First-principles data

Al7N2As5 in Cm, Si substituting for Al (site 4 of 4), 1 in 14
functional: hybrid DFT (HSE06)
remark: doubtful: it includes the strain energy of another functional's geometry
substitution energy: 1.2 eV

TiSbTe in Immm, (001) slab, 12.9 Å slab
functional: r²SCAN+SOC
work function: 4.8 eV